{"compound": "NbZrAs", "space_group": "Pmmn", "method": "r2SCAN", "unscreened Drude plasma frequency ħω_p [eV]": 3.82, "minimum unscreened plasma energy over polarizations [eV]": 3.26, "lowest plasmon energy [eV]": 19.53, "percentage of solar radiation absorbed by an opaque slab [%]": 42, "fraction of daylight transmitted by a 10-nm-thick film [%]": 20, "width of the photon-energy range with hyperbolic dispersion [eV]": 0.00}
{"compound": "Sn4AuPt3Sr2", "space_group": "P-4m2", "method": "r2SCAN", "unscreened Drude plasma frequency ħω_p [eV]": 4.67, "minimum unscreened plasma energy over polarizations [eV]": 3.26, "lowest plasmon energy [eV]": 11.83, "Q_LSP (−ε′/ε″) at 633 nm": 0.60, "percentage of solar radiation absorbed by an opaque slab [%]": 35, "fraction of daylight transmitted by a 10-nm-thick film [%]": 32}